Simulation summary

Crystal, Symmetry, Method, Remark, Result
HgNpCl₃, "P-1, no. 2", r2SCAN+rVV10, -, nearest neighbours (Np–Cl) 2.72 Å; nearest neighbours (Hg–Np) 3.34 Å
Ta3Ga, I-4, r2SCAN, -, permittivity at 633 nm (ε1) 2.3; permittivity at 633 nm (ε2) 24
SrRh₂Ga₉, "P6/mmm, no. 191", r2SCAN, "metallic, and in good metals electrons carry most of the heat", bulk over shear modulus 1.89; longitudinal sound speed 4.55 km/s; transverse sound speed 2.54 km/s; mean sound speed 2.82 km/s; Debye temperature 318 K; minimum lattice thermal conductivity 0.77 W/(m K)
FeRh₄AgGa₂, "P4/mmm, no. 123", r2SCAN, -, net moment 0.60 μB per atom
ScGaCr₂O₆, "R3, no. 146", r2SCAN+U, -, hole mass (in the ab plane) 6.2 m_e; hole mass (along c) 2.9 m_e
C₈H₈Ag₂N₄O₅S, "P-1, no. 2", r2SCAN+rVV10, -, elastic constant (C11) 37.4 GPa; elastic constant (C12) 25.5 GPa; elastic constant (C13) 40.4 GPa; elastic constant (C22) 52.0 GPa; elastic constant (C23) 38.1 GPa; elastic constant (C33) 128 GPa
PbLuCuS3, Cmcm, r2SCAN shifted to the HSE06 gap, -, refractive index at long wavelengths 2.86; electronic permittivity 8.20; refractive index at 589 nm 3.13; birefringence at long wavelengths 0.102; birefringence at 589 nm 0.121; onset of direct absorption at 1 per μm 2.69 eV
La2TiPt4Ge3, P-4m2, r2SCAN, -, energy of formation -1.04 eV per atom
ordered NpBr₀.₅Cl₂.₅, "Pm, no. 6", r2SCAN+U, -, field gradient Vzz (Br) -7.72 ×10²¹ V/m²; field gradient's asymmetry (Br) 0.78; quadrupole coupling size (Br) 57.6 MHz; highest NQR line (Br) 31.6 MHz
TaPd₁₂Au₃, "P4/mmm, no. 123", r2SCAN, -, states at Fermi level with spin-orbit coupling 0.82 per eV per atom
CuAgGa₄, "P4/mmm, no. 123", r2SCAN, -, states at the Fermi level 0.27 per eV per atom
Sr₂InTeO₆, "P2₁/c, no. 14", r2SCAN, -, states at the Fermi level 0.14 per eV per atom
BaEuAg2As2, P-3m1, HSE06, -, calculated least direct gap 0.32 eV
Mg₂FeMoO₆, "P1, no. 1", r2SCAN+U, -, distance to the next valence band of its spin 1.07 eV
Y₃Rh₂PdSn₃, "P-62m, no. 189", r2SCAN, -, shear modulus 44.7 GPa; Young's modulus 118 GPa; Poisson ratio 0.32; density 8.15 g/cm³; hydrostatic bulk modulus 110 GPa; universal anisotropy index 1.6
Mg₃Pd₃In₂, "Immm, no. 71", r2SCAN, -, reflectance (450 nm) 68 %; reflectance (550 nm) 72 %; reflectance (633 nm) 75 %; reflectance (650 nm) 75 %
Ca₆Si₃O₁₁(OH)₂, "P-1, no. 2", r2SCAN, -, elastic constant (C45) 3.2 GPa; elastic constant (C46) -3.0 GPa; elastic constant (C56) -0.4 GPa
CaTiPt₂Zn, "I-4m2, no. 119", r2SCAN, -, quadrupole coupling size (Ti) 4.02 MHz; highest NQR line (Ti) 0.862 MHz; field gradient Vzz (Zn) 1.71 ×10²¹ V/m²; field gradient's asymmetry (Zn) 0.00; quadrupole coupling size (Zn) 5.04 MHz; highest NQR line (Zn) 1.51 MHz
Ag₂Zn₄Ga₅, "C2/m, no. 12", r2SCAN, -, mean Bader charge (Ag) -0.32 e; mean Bader charge (Zn) 0.13 e; mean Bader charge (Ga) 0.03 e
BaNiPu₂N₄, "Cmcm, no. 63", r2SCAN, -, quadrupole coupling size (Ni) 18.9 MHz; highest NQR line (Ni) 9.49 MHz
HfVMn, "Imma, no. 74", r2SCAN, -, log moment slope with log volume 2.04; hydrostatic bulk modulus 113 GPa
FeClF, "P4₂/mmc, no. 131", r2SCAN+U, -, nearest neighbours (Fe–F) 1.93 Å; nearest neighbours (Fe–Cl) 2.58 Å
Sr₂P, "R-3m, no. 166", r2SCAN+rVV10, -, reflectance (450 nm) 29 %; reflectance (550 nm) 25 %; reflectance (633 nm) 18 %; reflectance (650 nm) 18 %
Sr₄Ca₄Mn₇TiO₂₄, "Cm, no. 8", r2SCAN+U shifted to the HSE06 gap, -, calculated onset above band gap 0.34 eV; onset of direct absorption at 10 per μm 2.58 eV; direct absorption at 589 nm 0.00 per μm; efficiency of an ideal solar cell 0.5 μm thick by direct absorption 12.6 %